Simulation summary

compound & symmetry & method & result \\
\hline
YInTe$_2$ & No. 59 & r²SCAN+rVV10 & average Bader charge of Y 1.83 e; average Bader charge of In 0.54 e; average Bader charge of Te -1.18 e \\
La$_2$Al$_3$Si$_4$ & No. 64 & DFT (r2SCAN) & B$_0$ 79 GPa \\
Ni4GaAl3 & R3 & DFT (r2SCAN) & EFG tensor eigenvalue V$_{zz}$ for Ga -5.57 ×10²¹ V/m²; quadrupole asymmetry parameter for gallium 0.00; size of the Ga NMR quadrupolar coupling C$_Q$ 23.0 MHz; highest zero-field quadrupole resonance frequency of the Ga nuclei 11.5 MHz; EFG tensor eigenvalue V$_{zz}$ for Al -2.05 ×10²¹ V/m²; quadrupole asymmetry parameter for aluminum 0.12 \\
Ta$_3$Nb$_4$Au$_2$ & No. 12 & DFT (r2SCAN) & Im ε$_{inter}$ at ħω = 0.5 eV 137; Im ε$_{inter}$ at ħω = 0.75 eV 85; Im ε$_{inter}$ at ħω = 1 eV 54; Im ε$_{inter}$ at ħω = 1.25 eV 38; Im ε$_{inter}$ at ħω = 1.5 eV 31; Im ε$_{inter}$ at ħω = 2 eV 24 \\
Sc3Cu4Sn2Si2 & Immm & DFT (r2SCAN) & volume-normalised absorption cross-section of a small spherical particle in water over 400–700 nm 11 μm²/μm³; volume-normalised absorption cross-section of a small spherical particle in water over 700–1350 nm 4.5 μm²/μm³ \\
Na6PuO6 & R-3 & DFT (r2SCAN) & E(VB) − E(VB−1) in the spin channel of the valence-band maximum 0.81 eV; E$_{VBM}$ − E$_{VBM}$(opposite spin) 1.33 eV \\
SrTiF$_6$ & No. 148 & DFT (r2SCAN) & convex hull distance ΔE$_{hull}$ 13 meV atom⁻¹; crystal binding energy relative to isolated atoms 5.38 eV atom⁻¹; ρ 3.05 g/cm^3 \\
CaZr$_4$N$_6$ & No. 63 & DFT (r2SCAN) & shear elastic modulus 105 GPa; Young's modulus (Y) 264 GPa; Poisson ratio (ν) 0.26; ρ 5.67 g/cm^3; bulk modulus 183 GPa; A^U 0.52 \\